When CoCrO₅P [C2/m] is calculated with a test of r2SCAN+U's magnetic order (no splitting calculated), the HSE06 mean altermagnetic band splitting is 0.000 eV.
We ran a test of r2SCAN+U's magnetic order (no splitting calculated) on F₅Mn₃O [C2/m] and found that its HSE06 mean altermagnetic band splitting is 0.000 eV.
When Ca₅MnO₆ [C2/m] is calculated with a test of r2SCAN+U's magnetic order (no splitting calculated), the HSE06 mean altermagnetic band splitting is 0.000 eV.
We ran a study of an altermagnet's splitting in HSE06 (with r2SCAN+U's k-mesh correction) on BrF₂Mo [I4₁/amd] and found that its HSE06 mean altermagnetic band splitting is 0.080 eV.
When VOF2 [Fdd2] is calculated with a test of r2SCAN's magnetic order (no splitting calculated), the HSE06 mean altermagnetic band splitting is 0.000 eV.
When F₈H₂Mn₅ [P4₂/mnm] is calculated with a study of an altermagnet's splitting in HSE06 (with r2SCAN+U's k-mesh correction) (remark: from a coarse k-mesh), the HSE06 mean altermagnetic band splitting is 0.158 eV.
We ran a study of an altermagnet's splitting in HSE06 (with r2SCAN's k-mesh correction) on Cu2ThO4 [I41/a] and found that its HSE06 mean altermagnetic band splitting is 0.055 eV.
We ran a study of an altermagnet's splitting in HSE06 (with r2SCAN+U's k-mesh correction) on F₆Mn₂V [P4₂/mnm] and found that its HSE06 mean altermagnetic band splitting is 0.009 eV.
We ran a study of an altermagnet's splitting in HSE06 (with r2SCAN's k-mesh correction) on FeNiSe₄ [P2₁/c] (remark: from a coarse k-mesh) and found that its HSE06 mean altermagnetic band splitting is 0.060 eV.
We ran a test of r2SCAN+U's magnetic order (no splitting calculated) on CrVO4 [I41md] and found that its HSE06 mean altermagnetic band splitting is 0.000 eV.
When CrLiSe₂ [P-3m1] is calculated with a test of r2SCAN's magnetic order (no splitting calculated), the HSE06 mean altermagnetic band splitting is 0.000 eV.
When Cu₂F₅Rb [C2/c] is calculated with a study of an altermagnet's splitting in HSE06 (with r2SCAN's k-mesh correction) (remark: from a coarse k-mesh), the HSE06 mean altermagnetic band splitting is 0.066 eV.
When FeScO2(OH)2 [Fdd2] is calculated with a study of an altermagnet's splitting in HSE06 (with r2SCAN+U's k-mesh correction), the HSE06 mean altermagnetic band splitting is 0.081 eV.
When orthorhombic YFeO3 [Pnma] is calculated with a study of an altermagnet's splitting in HSE06 (with r2SCAN's k-mesh correction) (remark: from a coarse k-mesh), the HSE06 mean altermagnetic band splitting is 0.025 eV.
When Y2MnFeO6 [P31m] is calculated with a test of r2SCAN+U's magnetic order (no splitting calculated), the HSE06 mean altermagnetic band splitting is 0.000 eV.
When F₆FeMn₂ [P4₂/mnm] is calculated with a study of an altermagnet's splitting in HSE06 (with r2SCAN+U's k-mesh correction) (remark: from a coarse k-mesh), the HSE06 mean altermagnetic band splitting is 0.021 eV.
We ran a study of an altermagnet's splitting in HSE06 (with r2SCAN+rVV10's k-mesh correction) on CsI₁₁Nb₆ [P6₃22] (remark: from a coarse k-mesh) and found that its HSE06 mean altermagnetic band splitting is 0.007 eV.
When FeO₄Ta [P2/c] is calculated with a test of r2SCAN+U's magnetic order (no splitting calculated), the HSE06 mean altermagnetic band splitting is 0.000 eV.
We ran a study of an altermagnet's splitting in HSE06 (with r2SCAN+U+rVV10's k-mesh correction) on Cl₃MnRb [Pnma] and found that its HSE06 mean altermagnetic band splitting is 0.004 eV.
When Cs₂CuF₆K double perovskite is calculated with a test of r2SCAN's magnetic order (no splitting calculated), the HSE06 mean altermagnetic band splitting is 0.000 eV.
When AgF₄Mn [P2₁/c] is calculated with a test of r2SCAN+rVV10's magnetic order (no splitting calculated), the HSE06 mean altermagnetic band splitting is 0.000 eV.
We ran a study of an altermagnet's splitting in HSE06 (with r2SCAN's k-mesh correction) on Mg4Ni2TiO8 [I4/mmm] (remark: from a coarse k-mesh) and found that its HSE06 mean altermagnetic band splitting is 0.050 eV.
When betaII-CoLi₂O₄Si is calculated with a test of r2SCAN+U's magnetic order (no splitting calculated), the HSE06 mean altermagnetic band splitting is 0.000 eV.
When AsFeNiO₅ [C2/m] is calculated with a test of r2SCAN+U's magnetic order (no splitting calculated), the HSE06 mean altermagnetic band splitting is 0.000 eV.